Calculated properties

r2SCAN meta-GGA predicts that cubic CdBa$_{2}$TeO$_{6}$ (space group Fm-3m) has an effective mass of electrons of 0.26 mₑ.